Computed values

- Ti2InC (P63/mmc), +3.6% biaxial strain in the (10-10) plane: rMS-RPBEl density of states within about 0.2 eV of the Fermi level 0.320 states/eV per atom
- Ca2SeH2 (P-3m1): PBE0-1/3 theoretical smallest direct gap 4.913 eV
- GaAl5As6 (C222): r2SCAN volume 22.9 Å³/atom
- orthorhombic Mo4Pt3Cu (Cmm2): vdW-DF-cx (remark: doubtful: it includes the strain energy of another functional's geometry) formation energy -0.21 eV/atom
- tetragonal Heusler Rh2FeSb: HSE06 lowest optical phonon at the zone centre (negative if imaginary) 94.24 cm⁻¹
- trigonal Li3CeBi2 (P-3m1): HSE06 largest spin moment on one atom 1.012 μB
- tetragonal Mg2CdZnTe4 (P-4m2): HSE06 theoretical band gap 2.39 eV
- monoclinic Ga4SeS3Te2 (Cm): r2SCAN formation energy -0.69 eV/atom
- cubic K2LiYI6 (Fm-3m): N12 volume 41.2 Å³/atom
- tetragonal Ti8NbVCo2 (I4/mmm), (001) in-plane biaxial strain of +3%, no out-of-plane cell relaxation: MACE-MPA-0 (machine-learned potential) energy relative to the unstrained cell 23.02 meV/atom, mean in-plane stress, positive in tension 7.322 GPa
- orthorhombic Mg3CdSe4 (Cmmm), same cell size and shape as Mg3ZnSe4: PBEsol (remark: without LO-TO splitting) highest zone-center phonon frequency 318 cm-1
- orthorhombic Ta4Pd3Pt3 (Cmmm): HSE06 bulk modulus 227 GPa
- hexagonal ZnSi3 (P-6m2): PET-OMAD-S (machine-learned potential) (remark: without LO-TO splitting) highest zone-center phonon frequency 237 cm-1
- Mg2Rh4AlSi (P4/mmm): WC (remark: doubtful: it includes the strain energy of another functional's geometry) formation energy -0.82 eV/atom
- tetragonal Li2LaAlO4 (I-42m), (110)-plane biaxial strain: +2.4%: r2SCAN energy relative to the unstrained cell 6.783 meV/atom, mean in-plane stress, positive in tension 3.841 GPa
- InGa2AlP4 (C2/m), on the lattice of InGa2AlAs4: r2SCAN (remark: without LO-TO splitting) highest zone-center phonon frequency 351 cm-1
- hexagonal FeCN2 (P-6m2): PBEsol lattice constant a 3.043 Å, lattice constant c 9.638 Å, density 4.118 g/cm³, mean distance to the nearest neighbour 1.453 Å
- CaYAgTe3 (Cmcm): PBEsol (remark: doubtful) static dielectric constant 21.5
- Rb2PdH2 (I4/mmm): PBEsol (remark: doubtful) static dielectric constant 10.0
- tetragonal Ti3Pt2Ga (P4/mmm): PET-OMat-S (machine-learned potential) bulk modulus 157 GPa
- tetragonal CsNaZn2P2 (P4mm): PBEsol theoretical smallest direct gap 0.623 eV
- trigonal AlGa3N2P2 (P3m1): HSE06 volume 15.6 Å³/atom
- NbCoSi (P4/nmm): PBEsol lowest optical phonon at the zone centre (negative if imaginary) 155.4 cm⁻¹, resistivity from phonons at 300 K (in the basal plane) 20.97 μΩ cm, resistivity from phonons at 300 K (along c) 30.23 μΩ cm, electron-phonon coupling constant λ 0.156, electrons' mean free path at 300 K 10.08 nm
- TiRhAg2 (I4/mmm): r2SCAN density of states within about 0.2 eV of the Fermi level 0.418 states/eV per atom, mean Fermi velocity 4.057 10⁵ m/s